DFT results

In4Sr [I4/mmm], at the lattice parameters of KIn4 by BEEF-vdW -> DOS within ~0.2 eV of E_F 0.366 states/eV per atom
YZrB4 [Immm] by HSE06 -> DOS within ~0.2 eV of E_F 0.167 states/eV per atom